DFT results

At the ωB97M(2)//PBE0-D3(BJ) level, the gas-phase reaction HfCp(NMe2)3 + HF → HfCpF(NMe2)2 + HNMe2 (remark: not checked against measurements) shows a reaction enthalpy at 298 K of -110.9 kJ/mol.
At the ωB97M-V//PBE0-D3(BJ) level, the gas-phase reaction Zn(NEtMe)2 + NH3 → Zn(NH2)(NEtMe) + HNEtMe (remark: not checked against measurements) shows a reaction enthalpy at 298 K of -3.3 kJ/mol, a Gibbs energy of reaction at 298 K and 1 bar of -13 kJ/mol, a Gibbs energy of reaction at 500 K and 1 bar of -22 kJ/mol and a Gibbs energy of reaction at 700 K and 1 bar of -31 kJ/mol.